DFT results

Q: What does r2SCAN+rVV10 give for the (111) surface of diberyllium carbide (Be2C) (Fm-3m, no. 225)?
A: The surface energy is 1.74 J/m².

Task: estimate the DFT-r2SCAN result for the (100) surface of Zn2Co3IrS8 (P4332) (no spin) (remark: may be polar).
Answer: surface energy 1.09 J/m²